Calculated properties

Al2Ti5C3 MAX phase, (10-11) slab
functional: r2SCAN meta-GGA
surface energy γ: 2.31 J m-2

CF4 (#15), (111) slab
functional: r2SCAN+D4
surface energy γ: 0.07 J m-2

Pt2Fe3 (#139), (103) slab
functional: r2SCAN meta-GGA
surface energy γ: 2.10 J m-2

CuCo2Fe8 (#12), (001) slab
functional: r2SCAN meta-GGA
surface energy γ: 2.40 J m-2

SnPd2Pa (#225), (111) slab
functional: r2SCAN meta-GGA
surface energy γ: 1.33 J m-2

Al2Fe6B (#225), (211) slab
functional: r2SCAN meta-GGA
surface energy γ: 2.07 J m-2

Fe7Ga (I4/mmm), (100) surface
functional: r2SCAN meta-GGA
surface energy γ: 2.33 J m-2

Mn3Pt (P63/mmc), (10-12) surface
functional: r2SCAN meta-GGA
surface energy γ: 1.74 J m-2

BaB4S7 (#31), (011) slab
functional: r2SCAN meta-GGA
remark: may be polar
surface energy γ: 0.52 J m-2

MnMg3S4 (#215), (110) slab
functional: r2SCAN meta-GGA
surface energy γ: 0.67 J m-2

Al5Mn3 (#123), (001) slab
functional: r2SCAN meta-GGA
surface energy γ: 1.34 J m-2

Pt5Mn (#65), (151) slab
functional: r2SCAN meta-GGA
surface energy γ: 2.01 J m-2